{"formula": "tetragonal K₂Ac₂Zr₃O₁₀", "sg": "#139", "xc": "r2SCAN shifted to the HSE06 gap", "refractive index at long wavelengths": 1.93, "electronic permittivity": 3.73, "refractive index at 589 nm": 1.96, "birefringence at long wavelengths": 0.043, "birefringence at 589 nm": 0.045, "Abbe number": 43}
{"formula": "tetragonal CuGaCl₄", "sg": "#112", "xc": "r2SCAN shifted to the HSE06 gap", "refractive index at long wavelengths": 1.77, "electronic permittivity": 3.13, "refractive index at 589 nm": 1.80, "birefringence at long wavelengths": 0.020, "birefringence at 589 nm": 0.026, "Abbe number": 32}